First-principles data

According to r2SCAN+rVV10, the reaction Zn-O + H2S → Zn-SH + H-O of one molecule with one Zn-O bond in amorphous InGaZnO4 (at one 2 Å bond picked for a low transition state, with the attacked Zn bonded to 4 O, and the leaving O to 1 Ga, 2 Zn and 1 In at angles of 111°, 120° and 122° to the bond, before the molecule comes) (remark: a learned potential made the glass) has a Bader atomic charge Q of the attacked zinc centre of 1.29 e and a Bader effective charge of the departing O atom of -1.28 e.

At the r2SCAN+rVV10 level, the reaction Zn-O + HF → Zn-F + H-O of one molecule with one Zn-O bond in amorphous Zn2SiO4 (at one 2.04 Å bond picked for a low transition state, with the attacked Zn bonded to 5 O, and the leaving O to 1 Si and 2 Zn at angles of 104° and 125° to the bond, before the molecule comes) (remark: a learned potential made the glass) shows a Bader atomic charge Q of the attacked zinc centre of 1.39 e and a Bader effective charge of the departing O atom of -1.47 e.